{"formula": "the gas-phase reaction InMe2F → InMeF + Me", "xc": "PBE0-D3(BJ)", "In-C distance to the leaving ligand in the reactant [Å]": 2.132, "total Wiberg-Mayer bond order to the leaving ligand": 0.86, "relaxed force constant of the bond that breaks [N/m]": 201, "Bader charge on the leaving ligand in the reactant [e]": -0.33, "electronic dissociation energy to unrelaxed fragments [kJ/mol]": 300}
{"formula": "gas-phase reaction InH2Me → InH2 + Me", "xc": "PBE0-D3(BJ)", "In-C distance to the leaving ligand in the reactant [Å]": 2.153, "total Wiberg-Mayer bond order to the leaving ligand": 0.89, "relaxed force constant of the bond that breaks [N/m]": 194, "Bader charge on the leaving ligand in the reactant [e]": -0.39, "electronic dissociation energy to unrelaxed fragments [kJ/mol]": 310}
{"formula": "gas-phase reaction InMe2I → InMeI + Me", "xc": "PBE0-D3(BJ)", "In-C distance to the leaving ligand in the reactant [Å]": 2.140, "total Wiberg-Mayer bond order to the leaving ligand": 0.86, "relaxed force constant of the bond that breaks [N/m]": 196, "Bader charge on the leaving ligand in the reactant [e]": -0.33, "electronic dissociation energy to unrelaxed fragments [kJ/mol]": 294}
{"formula": "gas-phase reaction InH2(vinyl) → InH2 + vinyl", "xc": "PBE0-D3(BJ)", "In-C distance to the leaving ligand in the reactant [Å]": 2.136, "total Wiberg-Mayer bond order to the leaving ligand": 0.88, "relaxed force constant of the bond that breaks [N/m]": 208, "Bader charge on the leaving ligand in the reactant [e]": -0.42, "electronic dissociation energy to unrelaxed fragments [kJ/mol]": 328}